{"formula": "cubic Pt₆Cu₂B", "sg": "Fm3̄m", "xc": "r2SCAN", "net magnetization [Bohr magnetons per atom]": 0.0}
{"formula": "Rb2PdF5", "sg": "P4/mmm", "xc": "HSE06", "net magnetization [Bohr magnetons per atom]": 0.0}
{"formula": "tetragonal NbCuSi₂", "sg": "P4/nmm", "xc": "r2SCAN", "net magnetization [Bohr magnetons per atom]": 0.0}
{"formula": "monoclinic Co₅H", "sg": "C2/c", "xc": "r2SCAN", "net magnetization [Bohr magnetons per atom]": 1.4}
{"formula": "Sr2CrWO6", "sg": "P21/c", "xc": "r2SCAN+U", "net magnetization [Bohr magnetons per atom]": 0.2}
{"formula": "LaRu3Ga2", "sg": "P6/mmm", "xc": "r2SCAN", "net magnetization [Bohr magnetons per atom]": 0.4}
{"formula": "hexagonal Sc₂Fe₃Co", "sg": "P6₃/mmc", "xc": "PBE", "net magnetization [Bohr magnetons per atom]": 1.0}
{"formula": "tetragonal BaLaCo₄P₄", "sg": "P4/mmm", "xc": "r2SCAN", "remark": "the magnetic order is undecided", "net magnetization [Bohr magnetons per atom]": 0.0}
{"formula": "hexagonal Lu₂CSb", "sg": "P6₃/mmc", "xc": "r2SCAN", "net magnetization [Bohr magnetons per atom]": 0.0}
{"formula": "monoclinic Na₆Mn₅Te₈", "sg": "C2", "xc": "r2SCAN", "remark": "the magnetic order is undecided", "net magnetization [Bohr magnetons per atom]": 0.3}
{"formula": "Bi2Sb2Te3Se3", "sg": "R3m", "xc": "r2SCAN+rVV10", "net magnetization [Bohr magnetons per atom]": 0.0}
{"formula": "CsBOS", "sg": "Pnma", "xc": "r2SCAN+rVV10", "net magnetization [Bohr magnetons per atom]": 0.0}
{"formula": "orthorhombic Sc₂AlGe₂", "sg": "Immm", "xc": "r2SCAN", "net magnetization [Bohr magnetons per atom]": 0.0}
{"formula": "hexagonal Ti₂BBi₂", "sg": "P6₃/mmc", "xc": "PBE", "net magnetization [Bohr magnetons per atom]": 0.0}
{"formula": "orthorhombic SrGeOTeSe", "sg": "P2₁2₁2₁", "xc": "HSE06+D3", "net magnetization [Bohr magnetons per atom]": 0.0}
{"formula": "tetragonal LiMg₂OsH₅", "sg": "P4/nmm", "xc": "r2SCAN", "net magnetization [Bohr magnetons per atom]": 0.0}